Compound  System  Functional  Remark  Total energy relative to the wurtzite-structure film [meV per formula unit]
Gd-substituted GaN in the layered hexagonal phase, kept flat, with Gd at 16.7% cation-site occupancy  clamped to the wurtzite phase's (0001) plane at +3% biaxial strain, one quasi-random Ga40Gd8N48 cell  HSE06 on r2SCAN+rVV10 geometries  not checked against measurements  347.1
B-substituted GaN in the layered hexagonal phase, kept flat, with B at 4.17% cation-site occupancy  clamped to the wurtzite phase's (0001) plane at 0% biaxial strain, one quasi-random Ga46B2N48 cell  HSE06 on r2SCAN+rVV10 geometries  not checked against measurements  532.6